Simulation summary

Li2Cd2PSb (R3m), neutral Cd interstitial, 24-atom cell, from the pure elements; PET-OMat-S (machine-learned potential); formation enthalpy: 1.70 eV
Nb2Cr3Al (R-3m), neutral missing Nb atom (VNb), 24-atom cell, from the pure elements; PET-OMat-S (machine-learned potential); formation enthalpy: 4.27 eV
MgCdZn2Te4 (I-4), neutral Cd-on-Zn antisite (CdZn) (site 1 of 2), 40-atom cell, from the pure elements; r²SCAN; formation enthalpy: 0.02 eV
Mg2IrAl3 (R-3m), neutral missing Ir atom (VIr), 24-atom cell, from the pure elements; HSE06 (remark: doubtful: it includes the strain energy of another functional's geometry); formation enthalpy: 2.71 eV
Y3Fe8Ni (R-3m), neutral missing Fe atom (VFe) (6-fold site), 36-atom cell, from the pure elements; PET-OMat-S (machine-learned potential); formation enthalpy: 1.37 eV
Ni6InSn (P-6m2), neutral C interstitial defect (C_i), 24-atom cell, from the pure elements; SevenNet-l3i5 (machine-learned potential); formation enthalpy: -0.10 eV
Pb2Sn3HgTe6 (P-1), neutral Sn-on-Te antisite (SnTe) (next to 2 Hg, 1 Pb and 3 Sn), 36-atom cell, from the pure elements; LDA; formation enthalpy: 0.79 eV
Na2NiH4 (I4/mmm), neutral missing Na atom (VNa), 35-atom cell, from the pure elements; PBEsol; formation enthalpy: 0.97 eV
HfTa3Nb2N6 (P3m1), neutral interstitial N (N_i), 48-atom cell, from the pure elements; r²SCAN; formation enthalpy: 4.36 eV
MgRh4Zn2Ge (P4/mmm), neutral Zn-on-Rh antisite (ZnRh), 32-atom cell, from the pure elements; GAM (remark: doubtful: it includes the strain energy of another functional's geometry); formation enthalpy: 1.09 eV
AuAgIn4 (P4/mmm), neutral missing Ag atom (VAg), 24-atom cell, from the pure elements; PBEsol; formation enthalpy: 0.62 eV
Sr2Ir2O7 (Fd-3m), neutral missing Sr atom (VSr), 44-atom cell, from the pure elements; PBEsol (remark: doubtful); formation enthalpy: 7.84 eV
Ru2Rh3CoAl6 (I4/mmm), neutral Ru-on-Al antisite (RuAl) (next to 4 Rh and 4 Ru), 24-atom cell, from the pure elements; PBEsol (remark: doubtful); formation enthalpy: 3.06 eV
ordered HfAs0.5P0.5 (P63/mmc), neutral missing As atom (VAs), 32-atom cell, from the pure elements; SevenNet-l3i5 (machine-learned potential); formation enthalpy: 3.37 eV
PdAu4Ag5 (P4/mmm), neutral missing Ag atom (VAg) (site 2 of 3), 40-atom cell, from the pure elements; PBEsol; formation enthalpy: 1.28 eV
Y8Si5As (I-4), neutral Y vacancy (site 1 of 2), 28-atom cell, from the pure elements; LDA (remark: doubtful: it includes the strain energy of another functional's geometry); formation enthalpy: 3.24 eV
MgAu5Al (P4/mmm), neutral missing Au atom (VAu) (11-fold site), 28-atom cell, from the pure elements; rSCAN (remark: doubtful: it includes the strain energy of another functional's geometry); formation enthalpy: 0.90 eV
AgCuAl4 (P3m1), neutral Al-on-Cu antisite, 24-atom cell, from the pure elements; r²SCAN (remark: doubtful); formation enthalpy: -0.30 eV
MgScGa (P31m), neutral missing Ga atom (VGa) (next to 6 Mg and 3 Sc), 27-atom cell, from the pure elements; r²SCAN; formation enthalpy: 2.03 eV
La4Pt3Zn (Pmm2), neutral missing Pt atom (VPt) (site 1 of 3), 32-atom cell, from the pure elements; PET-OMat-S (machine-learned potential); formation enthalpy: 2.33 eV
Cs4TlBi3 (Pmm2), neutral Tl-on-Bi antisite (TlBi) (site 2 of 3), 32-atom cell, from the pure elements; r2SCAN+SOC; formation enthalpy: 1.16 eV
CdHgZn6Te8 (Cm), neutral interstitial Cd (Cd_i), 32-atom cell, from the pure elements; LDA (remark: doubtful: it includes the strain energy of another functional's geometry); formation enthalpy: 0.52 eV
VB (Pnma), neutral missing B atom (Va_B), 32-atom cell, V-rich; PET-OMat-S (machine-learned potential); formation enthalpy: 1.26 eV
Y6ZnTe2 (P-62m), neutral missing Y atom (VY) (11-fold site), 27-atom cell, from the pure elements; r²SCAN; formation enthalpy: 1.49 eV
Ba2MoO4 (I4/mmm), neutral missing Mo atom (VMo), 35-atom cell, from the pure elements; TM (remark: doubtful: it includes the strain energy of another functional's geometry); formation enthalpy: 1.35 eV
GaBAs2 (P3m1), neutral As vacancy (next to 1 B and 3 Ga), 36-atom cell, from the pure elements; HSE06 (remark: doubtful: it includes the strain energy of another functional's geometry); formation enthalpy: 1.84 eV
monoclinic Lu2O3 (C2/m), neutral Li interstitial, 30-atom cell, Lu-rich; r2SCAN+SOC (remark: doubtful: it includes the strain energy of another functional's geometry); formation enthalpy: 2.27 eV
KAgRuCl6 (P312), neutral He interstitial defect (He_i), 27-atom cell, from the pure elements; PBEsol; formation enthalpy: 0.07 eV
Ca2Pd6Ge3 (P31m), neutral Pd-on-Ge antisite, 33-atom cell, from the pure elements; r²SCAN; formation enthalpy: 1.39 eV
La3Au8In3 (C2/m), neutral missing Au atom (VAu) (6-fold site), 28-atom cell, from the pure elements; PET-OMat-S (machine-learned potential); formation enthalpy: 0.87 eV
Hf5Ru6Sn (Immm), neutral B interstitial defect (B_i), 24-atom cell, from the pure elements; PET-OMAD-S (machine-learned potential); formation enthalpy: 1.81 eV
CuF3, neutral missing F atom (VF) in a sheet, 32-atom cell, F-rich; SevenNet-0 (machine-learned potential); formation enthalpy: 0.77 eV